| Compound | Space group | System | Theory | Remark | Electron effective mass m* [m_0] | experimental value |
|---|---|---|---|---|---|---|
| tetragonal InSc2YN4 | I4/mmm | -2.4% uniaxial strain along [110] | DFT-r2SCAN | - | 0.35 | - |
| cubic rubidium nickel fluoride | - | - | PBE+U | - | 2.32 | - |
| cubic InAl3N4 | Pm-3m | - | PBEsol+D3(BJ) | - | 0.36 | - |
| orthorhombic GeSi2O6 | C222 | - | PW91 | - | 0.56 | - |
| monoclinic SnCl4 (tin tetrachloride) | P2/c | on the lattice of ZrCl4 | r2SCAN+rVV10 | - | 0.83 | - |
| monoclinic SnGe2Si3N8 | Pm | +1.2% biaxial strain in the (001) plane | DFT-PBE | - | 0.37 | - |
| monoclinic Ge8SSe4Te3 | Pm | +3% uniaxial strain along [010] | DFT (LDA) | doubtful | 0.24 | - |
| 10H-silicon carbide | P3m1 | +2% uniaxial strain along [1-100], other dimensions held | DFT-r2SCAN | - | 0.47 | unstrained SiC (phase not stated): electron mass = 0.6 m_e |
| trigonal Al2AsSb | P3m1 | - | DFT-r2SCAN | - | 0.13 | - |
| PbHg4S5 | Imm2 | - | PBE+D3 | - | 0.54 | - |
| rhombohedral Ti5SiN8 | R-3m | - | DFT-PBE | - | 0.37 | - |
| cubic perovskite cesium tin bromide | - | - | DFT-r2SCAN | - | 0.13 | - |
| trigonal Mg3P2 (magnesium phosphide) | P-3m1 | - | PW91 | - | 0.34 | - |
| tetragonal Al2YLaO6 | P4/mmm | - | MS2 | - | 0.49 | - |
| trigonal AlGa2N3 | P3m1 | +3% biaxial strain in the (0001) plane | DFT-PBEsol | - | 0.18 | - |
| B4N3P | R-3m | +4.5% shear strain between [1-100] and [11-20] | PBE+D3(BJ) | - | 0.65 | - |